DFT results

Mo5TaN6 [C2/m] by GGA-PBEsol => heat of formation -0.73 eV per atom